DFT results

1. rhodium bismuth hydride Rh3BiH in Pm-3m, #221: DFT (r2SCAN) interband imaginary permittivity ε″ at 0.5 eV 6.2, interband imaginary permittivity ε″ at 0.75 eV 19, interband imaginary permittivity ε″ at 1 eV 18, interband imaginary permittivity ε″ at 1.25 eV 23, interband imaginary permittivity ε″ at 1.5 eV 24, interband imaginary permittivity ε″ at 2 eV 71
2. intermetallic Sc3MnRh4 in R-3m, #166: DFT (r2SCAN) interband imaginary permittivity ε″ at 3 eV 9.3, interband imaginary permittivity ε″ at 5 eV 14
3. palladium monogermanide in P63/mmc, #194: DFT (r2SCAN) interband imaginary permittivity ε″ at 3 eV 8.2, interband imaginary permittivity ε″ at 5 eV 8.9
4. Ge1 La1 O1 Pt1 in P4/nmm, #129: DFT (r2SCAN) interband imaginary permittivity ε″ at 3 eV 8.4, interband imaginary permittivity ε″ at 5 eV 7.1
5. intermetallic Hf2Rh5Ir in Pbam, #55: DFT (r2SCAN) interband imaginary permittivity ε″ at 0.5 eV 41, interband imaginary permittivity ε″ at 0.75 eV 35, interband imaginary permittivity ε″ at 1 eV 51, interband imaginary permittivity ε″ at 1.25 eV 45, interband imaginary permittivity ε″ at 1.5 eV 36, interband imaginary permittivity ε″ at 2 eV 20
6. intermetallic NbRhPtZn in I-4m2, #119: DFT (r2SCAN) interband imaginary permittivity ε″ at 0.5 eV 64, interband imaginary permittivity ε″ at 0.75 eV 36, interband imaginary permittivity ε″ at 1 eV 31, interband imaginary permittivity ε″ at 1.25 eV 28, interband imaginary permittivity ε″ at 1.5 eV 26, interband imaginary permittivity ε″ at 2 eV 23
7. As1 Bi1 Sb1 in C2/m, #12: r2SCAN+rVV10 interband imaginary permittivity ε″ at 3 eV 19, interband imaginary permittivity ε″ at 5 eV 5.6
8. thulium tin germanide TmSnGe in Cmcm, #63: DFT (r2SCAN) interband imaginary permittivity ε″ at 0.5 eV 57, interband imaginary permittivity ε″ at 0.75 eV 43, interband imaginary permittivity ε″ at 1 eV 28, interband imaginary permittivity ε″ at 1.25 eV 23, interband imaginary permittivity ε″ at 1.5 eV 21, interband imaginary permittivity ε″ at 2 eV 17
9. Y2Rh9B6 in P6/mmm: DFT (r2SCAN) interband imaginary permittivity ε″ at 0.5 eV 41, interband imaginary permittivity ε″ at 0.75 eV 28, interband imaginary permittivity ε″ at 1 eV 22, interband imaginary permittivity ε″ at 1.25 eV 17, interband imaginary permittivity ε″ at 1.5 eV 22, interband imaginary permittivity ε″ at 2 eV 18
10. intermetallic Mg3Zn2In in P4/mmm, #123: DFT (r2SCAN) interband imaginary permittivity ε″ at 3 eV 7.0, interband imaginary permittivity ε″ at 5 eV 1.2
11. S1 Se1 Ta1 in P3m1, #156: r2SCAN+rVV10 interband imaginary permittivity ε″ at 3 eV 3.4, interband imaginary permittivity ε″ at 5 eV 7.2
12. CaY3S4 in I4/mmm: DFT (r2SCAN) interband imaginary permittivity ε″ at 0.5 eV 65, interband imaginary permittivity ε″ at 0.75 eV 23, interband imaginary permittivity ε″ at 1 eV 6.1, interband imaginary permittivity ε″ at 1.25 eV 2.6, interband imaginary permittivity ε″ at 1.5 eV 1.4, interband imaginary permittivity ε″ at 2 eV 0.85
13. Nb2CP MAX phase: DFT (r2SCAN) interband imaginary permittivity ε″ at 0.5 eV 35, interband imaginary permittivity ε″ at 0.75 eV 43, interband imaginary permittivity ε″ at 1 eV 35, interband imaginary permittivity ε″ at 1.25 eV 33, interband imaginary permittivity ε″ at 1.5 eV 24, interband imaginary permittivity ε″ at 2 eV 20
14. intermetallic ScAg3Zn8 in P3m1, #156: DFT (r2SCAN) interband imaginary permittivity ε″ at 0.5 eV 113, interband imaginary permittivity ε″ at 0.75 eV 51, interband imaginary permittivity ε″ at 1 eV 60, interband imaginary permittivity ε″ at 1.25 eV 39, interband imaginary permittivity ε″ at 1.5 eV 34, interband imaginary permittivity ε″ at 2 eV 23
15. intermetallic ZrNiGa5 in P4/mmm, #123: DFT (r2SCAN) interband imaginary permittivity ε″ at 3 eV 22, interband imaginary permittivity ε″ at 5 eV 9.8
16. Zr3SnN2 in P63/mmc: DFT (r2SCAN) interband imaginary permittivity ε″ at 3 eV 11, interband imaginary permittivity ε″ at 5 eV 6.1
17. Y6Bi5Se in C2/m: r2SCAN+rVV10 interband imaginary permittivity ε″ at 0.5 eV 1.3, interband imaginary permittivity ε″ at 0.75 eV 0.80, interband imaginary permittivity ε″ at 1 eV 3.3, interband imaginary permittivity ε″ at 1.25 eV 7.5, interband imaginary permittivity ε″ at 1.5 eV 8.7, interband imaginary permittivity ε″ at 2 eV 12
18. calcium scandium zirconium arsenide Ca2ScZrAs4 in P2/m, #10: DFT (r2SCAN) interband imaginary permittivity ε″ at 3 eV 5.2, interband imaginary permittivity ε″ at 5 eV 10
19. intermetallic Ca5Zn4Al in P4/mmm, #123: DFT (r2SCAN) interband imaginary permittivity ε″ at 3 eV 6.0, interband imaginary permittivity ε″ at 5 eV 4.0
20. intermetallic Ba2Ag3In in Cm, #8: DFT (r2SCAN) interband imaginary permittivity ε″ at 0.5 eV 64, interband imaginary permittivity ε″ at 0.75 eV 52, interband imaginary permittivity ε″ at 1 eV 38, interband imaginary permittivity ε″ at 1.25 eV 27, interband imaginary permittivity ε″ at 1.5 eV 20, interband imaginary permittivity ε″ at 2 eV 14
21. Cu1 Ge1 P1 Zr1 in P4/nmm, #129: DFT (r2SCAN) interband imaginary permittivity ε″ at 3 eV 17, interband imaginary permittivity ε″ at 5 eV 11
22. niobium nickel boride NbNiB in C2/m, #12: DFT (r2SCAN) interband imaginary permittivity ε″ at 3 eV 19, interband imaginary permittivity ε″ at 5 eV 12
23. intermetallic FeNi2Rh in I-4m2, #119: DFT (r2SCAN) interband imaginary permittivity ε″ at 3 eV 16, interband imaginary permittivity ε″ at 5 eV 6.0
24. tungsten silicide WSi in P213, #198: DFT (r2SCAN) interband imaginary permittivity ε″ at 3 eV 19, interband imaginary permittivity ε″ at 5 eV 12